Formula	Symmetry	Method	Remark	Enthalpy of mixing ΔH_mix from the I4/m end members MgLa2SiO6 and MgIn2SiO6 [meV/atom]
tetragonal MgLaInSiO6	I-4	WC	doubtful: the cell and its end members may not have kept one structure	7.841